hexagonal Ti4Co3Ni9 (P-6m2, #187) by DFT-r2SCAN → magnetization M 0.17 μB/atom
Y2Ir3Si5 (Ibam) by DFT-r2SCAN → average volume per atom 16.5 Å^3/atom
monoclinic NaInSi2O6 (C2/c, #15) by DFT-r2SCAN → magnetization M 0.00 μB/atom
orthorhombic vanadium pentoxide (Pnma, #62) by r²SCAN+D4 → theoretical density 3.44 g cm⁻³, energy relative to competing phases 28 meV per atom [measured: V2O5 (orthorhombic, Pmmn): density = 3.36 g/cm³]
monoclinic La2Hf3O9 (C2/m, #12) by DFT-HSE06 → computed energy band gap 5.21 eV
rhombohedral Zr4SnS8 (R-3m, #166) by r²SCAN+rVV10 → lowest E_f (antisite pair) 0.67 eV
triclinic In2Te5O13 (P-1, #2) by DFT-HSE06 → computed min. direct gap 4.25 eV, computed band-gap energy (incl. SOC) 4.09 eV
rhombohedral Bi6WO12(14-50) slab (R-3, #148) by DFT-r2SCAN → VBM depth below vacuum 4.93 eV
orthorhombic lanthanum titanium trioxide(100) slab (Pnma, #62) by r²SCAN+rVV10 → surface energy 1.45 J/m2
orthorhombic Zr3AlO(010) slab (Cmcm, #63) by DFT-r2SCAN (remark: on (010), with the saddle 0.35 eV below the gas) → kinetic barrier to dissociative adsorption of H2 gas with the r2SCAN meta-GGA 0 eV
orthorhombic ZnSiN2 (Pna21), (100) surface by r²SCAN+rVV10 → surface energy 2.38 J/m2
Y3MnCo8 (R-3m), (01-15) surface by DFT-r2SCAN (remark: perhaps lowered by a distortion) → surface energy 1.72 J/m2